First-principles data

## Ag occupying Si sites at the (011) twin plane in C54 TiSi₂, 0.88 solute atoms per nm², with a the shortest axis and c the longest
DFT-PBEsol results
remark: not checked against measurements
energy of segregation from the same kind of site in bulk TiSi₂ to the most stable site (negative if bound): -0.36 eV